First-principles data

Nb8Ir (I4/mmm), (100) surface, 9.7 Å film; r2SCAN+SOC; surface energy 2.88 J m⁻²
Sr$_{2}$Rh$_{4}$CuSb$_{3}$ (P-4m2, #115), neutral Sr-site vacancy, 30-atom cell; DFT-r2SCAN; avg. 1NN radial relaxation around the defect (+ outward, − inward) -0.024 Å; largest displacement of a host atom 0.132 Å
Fe$_{2}$Si$_{7}$GeAs$_{3}$P$_{5}$ (P1, #1); DFT-PBEsol; strong-absorption onset (α = 10 μm⁻¹) 1.692 eV; reflectance R at λ = 589 nm 49.53 %; real part of the complex refractive index at 589 nm 5.427; extinction coefficient at 589 nm 1.305; real part of the complex refractive index at 193 nm 1.213; extinction coefficient at 193 nm 2.993
IrGaO$_{4}$ (I4$_{1}$md, #109); MACE-MPA-0 (machine-learned potential); C44 78.14 GPa; ν$_{H}$ 0.335
BaCa$_{3}$Pd (I4mm, #107), Ni substitutional on Pd, 1 in 5; DFT-HSE06 (remark: doubtful: it includes the strain energy of another functional's geometry); ΔE$_{sub}$ 1.57 eV
Pt$_{2}$NiAg (P4/mmm, #123); DFT-PBEsol; magnetization M 0.32 μ_B/atom
MgZrPdAg (F-43m), neutral Mg vacancy, 32-atom cell; rev-vdW-DF2; DOS near E$_{F}$ (about ±0.4 eV) 0.708 states/eV per atom
Mn$_{4}$Ir$_{2}$Rh$_{4}$Pt$_{2}$AlGa$_{3}$ (Fmm2, #42); DFT-PBEsol; theoretical density 12.50 g/cm³; mean nearest-neighbor separation 2.591 Å; cell length a 8.501 Å; b 8.505 Å; lattice parameter c 12.07 Å; mean Al–neighbor distance (14 nearest neighbors) 2.774 Å
GeBi$_{4}$Se$_{7}$ (P-3m1, #164), Sn substitutional on Bi (site 2 of 2), 1 in 12; vdW-DF2 (remark: doubtful: it includes the strain energy of another functional's geometry); ΔE$_{sub}$ 0.33 eV
Pt$_{3}$Se$_{4}$ (I4$_{1}$/amd, #141), Ni substitutional on Pt (6-fold site), 1 in 12; DFT-PBEsol; DOS near E$_{F}$ (about ±0.4 eV) 0.390 states/eV per atom
Li$_{2}$MnZrSe$_{4}$ (P2/m, #10), neutral Zr-site vacancy, 32-atom cell; DFT-r2SCAN (remark: not the ground state); DOS near E$_{F}$ (about ±0.4 eV) 0.284 states/eV per atom; spin polarization near the Fermi level 83.97 %; net μ$_{spin}$ per cell 16 μB; largest on-site spin moment 4.108 μB
VNbO$_{4}$(110) slab (C2/m, #12), 7.3 Å film; DFT-HSE06; surface energy 0.72 J m⁻²
La4GePTe2 (P2/m), Br substituting for P, 1 in 4; DFT (LDA); DOS near E$_{F}$ (about ±0.4 eV) 0.361 states/eV per atom
Ag$_{2}$AlBS$_{4}$ (I-4, #82), Zn substitutional on B, 1 in 5; DFT-HSE06; calculated widest gap in the density of states around E$_{F}$ 3.173 eV; calculated HOMO-LUMO energy gap ΔE$_{HL}$ 0.000 eV
Ta$_{2}$Ru$_{3}$Al(101) slab (P4/mmm, #123), 5.9 Å film; DFT-r2SCAN; E$_{vac}$ − E$_{F}$ 3.86 eV
Au2Zn2Al (P2/c), neutral Al-on-Zn antisite (12-fold site), 30-atom cell; PBEsol+D3(BJ); DOS near E$_{F}$ (about ±0.4 eV) 0.276 states/eV per atom
Ag2RhCl6 (R-3); r2SCAN+D3(BJ); cell length a 6.521 Å; lattice parameter c 16.32 Å; theoretical density 4.405 g/cm³; mean nearest-neighbor separation 2.412 Å; mean interlayer d-spacing 5.440 Å
RbNa2Bi (Pmmn), (100) surface, 10.9 Å film; DFT (LDA); electron affinity 3.18 eV
HfZrTi$_{2}$N$_{4}$ (R-3m, #166); rev-vdW-DF2; DOS near E$_{F}$ (about ±0.4 eV) 0.387 states/eV per atom
RuCoGa$_{2}$(110) slab (Fm-3m, #225), 8.3 Å film; DFT (LDA); E$_{vac}$ − E$_{F}$ 5.10 eV
SrPdIn (P-6m2, #187), neutral Sr-site vacancy, 36-atom cell, from the pure elements; DFT-r2SCAN (remark: doubtful); defect formation energy 2.89 eV
KCd$_{2}$Zn$_{2}$As$_{3}$(11-20) slab (R-3m, #166), 10.5 Å film; DFT-HSE06; VBM depth below vacuum 4.35 eV
calcium diiodide (CaI$_{2}$) (R-3m, #166), neutral Ca-site vacancy, 36-atom cell, I-rich; PET-OMat-S+D3(BJ) (machine-learned potential); defect formation energy 0.70 eV
BaScAuTe$_{3}$ (P2$_{1}$/m, #11); HSEsol; calculated smallest direct gap 0.821 eV; hole effective mass (harmonic mean over directions) 0.321 m_0
ordered PbS$_{0.75}$Te$_{0.25}$ (Cmmm, #65), As substitutional on S (site 2 of 2), 1 in 12; r2SCAN0 (remark: doubtful); net μ$_{spin}$ per cell 0.000 μB; largest on-site spin moment 0.000 μB
half-Heusler MgPdSb(110) slab, 6.6 Å film; DFT-HSE06; DOS near E$_{F}$ (about ±0.2 eV) 0.583 states/eV per atom
PbSnS$_{2}$ (R3m, #160), Ge substitutional on Sn, 1 in 7; MS-B86bl (remark: doubtful: it includes the strain energy of another functional's geometry); ΔE$_{sub}$ 0.44 eV
La$_{2}$ScFeO$_{6}$ (P-1, #2), neutral interstitial Li atom, 30-atom cell; DFT-PBEsol (remark: not the ground state); largest displacement of a host atom 0.720 Å
MgRh2Si (P4/mmm); OFR2; DOS near E$_{F}$ (about ±0.4 eV) 0.353 states/eV per atom
Nb$_{4}$IrPd$_{3}$Si$_{4}$ (Pm, #6); optB88-vdW; DOS near E$_{F}$ (about ±0.4 eV) 0.534 states/eV per atom
Fe$_{3}$Co$_{2}$Pd(101) slab (P4/mmm, #123), 10.4 Å film; rMS-RPBEl; DOS near E$_{F}$ (about ±0.2 eV) 0.551 states/eV per atom; spin polarization near the Fermi level -49.18 %; largest on-site spin moment 3.092 μB
Y$_{9}$ZnGa$_{2}$ (Cmmm, #65); DFT-r2SCAN; theoretical density 4.899 g/cm³; mean nearest-neighbor separation 3.187 Å; cell length a 5.025 Å; b 15.08 Å; lattice parameter c 8.993 Å; mean Zn–neighbor distance (8 nearest neighbors) 3.091 Å